Calculated properties

Calculations on TiRe [Pm-3m] (r2SCAN structure) with PBEsol yield a product ρλ of resistivity and mean free path (constant mean free path) of 6.27 ×10⁻¹⁶ Ω m².

With HSE06, we obtain for hexagonal HfCo₆Ge₆ [P6/mmm, No. 191] (r2SCAN structure) a product ρλ of resistivity and mean free path (constant mean free path, along a) of 31.7 ×10⁻¹⁶ Ω m², a product ρλ of resistivity and mean free path (constant mean free path, along c) of 8.42 ×10⁻¹⁶ Ω m² and a product ρλ of resistivity and mean free path (constant mean free path, from the conductivity's mean over directions) of 16.5 ×10⁻¹⁶ Ω m².